Computed values

C$_{28}$H$_{12}$F$_{4}$N$_{4}$O$_{2}$S$_{2}$ in P$\bar{1}$, No. 2, at 3 gigapascals
functional: HSE06+D3(BJ)
remark: doubtful
hole effective mass (harmonic mean over directions): 0.962 m₀